Simulation summary

Task: estimate the harmonic transition-state theory on optB88-vdW//rev-vdW-DF2 result for the reaction Ru(tmm)(CO)3* → Ru(CH2C(CH)CH2)(CO)3* + H* on Ru(0001) (tmm: trimethylenemethane) (remark: the same calculation in rev-vdW-DF2 missed its lab check on barriers; a ligand is bound by another atom than usual).
Answer: common logarithm of the rate constant of the back reaction in s⁻¹ per site, at 300 °C and unit coverages 2.1

Q: What does harmonic transition-state theory on RPBE//rev-vdW-DF2 give for the reaction Mo((CH3)3CNH2)((CH3)3CN)N* → Mo((CH3)3CN)N* + (CH3)3CNH2* on Mo/N-terminated β-Mo2N(001) (remark: the program warned about an electronic state)?
A: The common logarithm of the rate constant of the back reaction in s⁻¹ per site, at 300 °C and unit coverages is 6.7.

Q: What does harmonic transition-state theory on RPBE//rev-vdW-DF2 give for the reaction AlH2(CH3)* → AlH(CH3)* + H* on Al/Ni-terminated NiAl(110)?
A: The common logarithm of the rate constant of the back reaction in s⁻¹ per site, at 300 °C and unit coverages is 10.1 and the log10 of the fraction of gas-phase collisions with the surface that lead to reaction at 300 °C is 0.0.

Q: What does harmonic transition-state theory on optB88-vdW//rev-vdW-DF2 give for the surface step AlH(CH3)2Cl* + RhCl2* → Al(CH3)2Cl* + RhHCl2* on the Al/Rh-terminated (110) face of RhAl (remark: the same calculation in rev-vdW-DF2 missed its lab check on barriers; close to its periodic image, so may depend on the cell's size; only an estimate, as no saddle converged; further bonds break past the saddle)?
A: The common logarithm of the rate constant of the back reaction in s⁻¹ per site, at 300 °C and unit coverages is 9.3.

Q: What does harmonic transition-state theory on optB88-vdW//rev-vdW-DF2 give for splitting of chemisorbed SiF2I into adsorbed SiF2 and an iodine adatom on Si-terminated TaSi2(10-12) (remark: the same calculation in rev-vdW-DF2 missed its lab check on barriers; the surface itself rearranges)?
A: The common logarithm of the rate constant of the back reaction in s⁻¹ per site, at 300 °C and unit coverages is 9.0.

Task: estimate the harmonic transition-state theory on r²SCAN+rVV10//rev-vdW-DF2 result for Si2H6* dissociation to SiH3SiH2* + H* on (CH3)3CN/Mo(110) with 2.9 (CH3)3CN species/nm² (1.75 nm² of surface per periodic cell) (remark: the same calculation in rev-vdW-DF2 missed its lab check on clean surfaces' barriers; an adsorbed state may be short-lived; the saddle is mainly another motion than the bond's breaking).
Answer: common logarithm of the rate constant of the back reaction in s⁻¹ per site, at 300 °C and unit coverages -16.4

Task: estimate the harmonic transition-state theory on RPBE//rev-vdW-DF2 result for the reaction Cu(hfac)2* → Cu(hfac)* + hfac* on Al-terminated θ-CuAl2(001) (hfac: hexafluoroacetylacetonate) (remark: the surface itself rearranges; it probably has a faster way to split).
Answer: common logarithm of the rate constant of the back reaction in s⁻¹ per site, at 300 °C and unit coverages 1.0

Q: What does harmonic transition-state theory on RPBE//rev-vdW-DF2 give for the reaction CH3N* → CH3* + N* on Si-terminated CoSi2(111) (remark: the surface itself rearranges; a lower minimum than the products' lies just after the saddle)?
A: The common logarithm of the rate constant of the back reaction in s⁻¹ per site, at 300 °C and unit coverages is -4.1.

Task: estimate the harmonic transition-state theory on rev-vdW-DF2 result for the elementary step SiH2OC(CF3)(CHC(CF3)(O))* → SiHOC(CF3)(CHC(CF3)(O))* + H* over the Rh(111) slab (remark: this method missed its lab check on barriers; no saddle, as the path falls straight to the products; a reactant or product has no intact minimum; further bonds break past the saddle).
Answer: common logarithm of the rate constant of the back reaction in s⁻¹ per site, at 300 °C and unit coverages 8.3

Task: estimate the harmonic transition-state theory on RPBE//rev-vdW-DF2 result for Ti(CH3)Cl3* → TiCl3* + CH3* on Al-terminated γ-TiAl(110) (remark: may include the slab's own magnetism).
Answer: common logarithm of the rate constant of the back reaction in s⁻¹ per site, at 300 °C and unit coverages 7.7

Task: estimate the harmonic transition-state theory on r²SCAN+rVV10//rev-vdW-DF2 result for the Langmuir–Hinshelwood step RhF2* + H* → RhF* + HF* on the Si termination of RhSi(011) (structure type MnP, lattice constants b < a < c) (remark: the same calculation in rev-vdW-DF2 missed its lab check on barriers; a bond is so stretched that an adsorbate may be little more than its pieces; the saddle is only one stage's, and another may be higher; DFT didn't follow the whole path; a reactant or product has no intact minimum).
Answer: common logarithm of the rate constant of the back reaction in s⁻¹ per site, at 300 °C and unit coverages 8.8

Task: estimate the harmonic transition-state theory on optB88-vdW//rev-vdW-DF2 result for the reaction AlH(CH3)2I* + TiI3* → Ti(CH3)I3* + AlH(CH3)I* on Al-terminated Al3Ti(110) (remark: the same calculation in rev-vdW-DF2 missed its lab check on barriers).
Answer: common logarithm of the rate constant of the back reaction in s⁻¹ per site, at 300 °C and unit coverages 6.5